DFT results

We ran optPBE-vdW on Br6 F3 La1 Lu1 Y1 (space group Cm) and found that its heat of formation is -2.91 eV per atom. When In1 N3 Sc2 (space group C2/m) is calculated with DFT-HSE06, the heat of formation is -1.28 eV per atom.